Calculated properties

BaZrGe2O7 in C2, no. 5, at 600 K by r2SCAN meta-GGA -> median free path (heat carriers) 5.9 nm, median speed (heat carriers) 2.7 km/s, median lifetime (heat carriers) 2.0 ps
Mg2NiO3 in C2/m, no. 12, at 600 K by r2SCAN+U -> median free path (heat carriers) 33 nm, median speed (heat carriers) 4.9 km/s, median lifetime (heat carriers) 5.5 ps
FeCrIrO6 in P-31c, no. 163, at 300 K by r2SCAN+U -> median free path (heat carriers) 25 nm, median speed (heat carriers) 3.1 km/s, median lifetime (heat carriers) 6.3 ps
BaLa2In2O7 in P42/mnm, no. 136, at 300 K by r2SCAN meta-GGA -> median free path (heat carriers) 27 nm, median speed (heat carriers) 2.4 km/s, median lifetime (heat carriers) 11 ps